First-principles data

MS-B86bl predicts that Ta10CuPd (space group P-1) (remark: doubtful: it includes the strain energy of another functional's geometry) has an energy relative to the composition-weighted average of Ta₅Cu and Ta₅Pd in their C2/m forms of 5.033 meV/atom.